DFT results

formula	symmetry	theory	remark	computed band-gap energy [eV]
SrCd₂As₂	#164	HSE06	-	0.87
NdIrSi3	I4mm	r2SCAN	4f levels left out	0.00